{"compound": "Al₂FeNi", "space_group": "P4/mmm", "method": "r2SCAN", "lowest optical phonon at the zone centre (negative if imaginary) [cm⁻¹]": 203.4}
{"compound": "Al₃AsSb₂", "space_group": "P3m1", "system": "at 1 GPa", "method": "PBEsol", "lowest optical phonon at the zone centre (negative if imaginary) [cm⁻¹]": 42.92, "mean lattice thermal conductivity at 300 K [W/(m K)]": 26.52, "lattice thermal conductivity across the c axis at 300 K [W/(m K)]": 28.10, "lattice thermal conductivity along the c axis at 300 K [W/(m K)]": 23.36, "mean lattice thermal conductivity at 300 K with a single isotope of each element [W/(m K)]": 26.90}
{"compound": "Be4CdTe5", "space_group": "I-4m2", "system": "+0.8% uniaxial strain along [001]", "method": "GFN1-xTB (tight binding)", "lowest optical phonon at the zone centre (negative if imaginary) [cm⁻¹]": 47.34}
{"compound": "CoIn₂Sc₃", "space_group": "P4/mmm", "system": "+2.4% biaxial strain in the (110) plane, other dimensions held", "method": "PET-OMat-S (machine-learned potential)", "lowest optical phonon at the zone centre (negative if imaginary) [cm⁻¹]": 64.20}
{"compound": "Ni₂Si₃", "space_group": "Immm", "system": "on the lattice of Al3Ni2", "method": "PET-OMat-S (machine-learned potential)", "lowest optical phonon at the zone centre (negative if imaginary) [cm⁻¹]": 64.33}
{"compound": "In₄P₃Sb", "space_group": "Amm2", "system": "+0.75% biaxial strain in the (100) plane", "method": "GFN1-xTB (tight binding)", "lowest optical phonon at the zone centre (negative if imaginary) [cm⁻¹]": -30.25}
{"compound": "AgIr7", "space_group": "P4/mmm", "method": "r2SCAN", "lowest optical phonon at the zone centre (negative if imaginary) [cm⁻¹]": 50.92}
{"compound": "Hg₅Se₃Te₂", "space_group": "C2/m", "method": "PET-OMAD-S (machine-learned potential)", "lowest optical phonon at the zone centre (negative if imaginary) [cm⁻¹]": 17.33}
{"compound": "CuLaS₂", "space_group": "Pmma", "method": "vdW-DF2", "lowest optical phonon at the zone centre (negative if imaginary) [cm⁻¹]": 21.80}
{"compound": "Au₂Cs₃I", "space_group": "Immm", "system": "-1% uniaxial strain along [001]", "method": "PET-OMat-S (machine-learned potential)", "lowest optical phonon at the zone centre (negative if imaginary) [cm⁻¹]": 26.24}
{"compound": "Ni₅Pd", "space_group": "Cmmm", "method": "r2SCAN", "lowest optical phonon at the zone centre (negative if imaginary) [cm⁻¹]": 151.7}
{"compound": "In4AlP2Sb3", "space_group": "R3m", "method": "PBEsol", "lowest optical phonon at the zone centre (negative if imaginary) [cm⁻¹]": 26.86}
{"compound": "monoclinic BaCO3", "space_group": "P21/m", "method": "r2SCAN", "lowest optical phonon at the zone centre (negative if imaginary) [cm⁻¹]": 62.19, "mean electronic relative permittivity": 2.668, "long-wavelength refractive index (mean over directions)": 1.633, "expt.": "BaCO3 (aragonite type, Pnma): refractive index = 1.62 (average over the principal directions)"}
{"compound": "Mg₄PdRh", "space_group": "P4/mmm", "method": "r2SCAN", "lowest optical phonon at the zone centre (negative if imaginary) [cm⁻¹]": 63.99}
{"compound": "Ag₃Pt", "space_group": "Pm3̄m", "system": "at 2 GPa", "method": "vdW-DF2", "lowest optical phonon at the zone centre (negative if imaginary) [cm⁻¹]": 93.56}
{"compound": "Ni6BiSb", "space_group": "Cmmm", "method": "PET-OMat-S (machine-learned potential)", "lowest optical phonon at the zone centre (negative if imaginary) [cm⁻¹]": 57.79}